DFT results

Formula  Space group  Case  Method  Net moment [μB/atom]
(100)-oriented Ni<sub>3</sub>Fe surface  No. 129  6.1-Å-thick slab  SOGGA  1.22